I on S's site in 3R-MoS2 (space group R3m) (on the 3a site with 3 Mo neighbours at a mean 2.40 Å) was studied in DD-RSH-CAM, where its I–Mo nearest-neighbour bond length for charge 0 equals 2.73 Å, its off-center displacement of I (charge state 0) equals 0.47 Å, its I–Mo nearest-neighbour bond length for charge -1 equals 2.82 Å and its off-center displacement of I (charge state -1) equals 0.52 Å.

An O atom (neighbours In at 2.04 Å (which has 5 O), In at 2.07 Å (4 O), In at 2.25 Å (4 O); 3.54 Å from the defect) at an O vacancy (charge 0; the missing O was bonded to 2 In and 1 Ga; nearest metals In at 1.8 Å, In at 2.3 Å, Ga at 2.6 Å, Ga at 3.0 Å and Ga at 3.3 Å) in amorphous In-Ga-Zn oxide (In:Ga:Zn = 3:2:1) (1 eV broadening, energy scale calibrated to ZnO's measured peak) was studied in r2SCAN with a full core hole (remark: not checked against measurements; a learned potential made the glass; it may ionize in a larger cell), where its O K-edge XAS peak cross-section (1st of 4 peaks) equals 0.74 Mb, its maximum cross-section σ_max of O K-edge absorption peak 2 of 4 equals 0.81 Mb, its peak absorption cross section σ_peak at the oxygen K edge (3rd peak out of 4) equals 0.39 Mb and its O K-edge absorption cross section at the 4th of 4 peaks equals 0.43 Mb.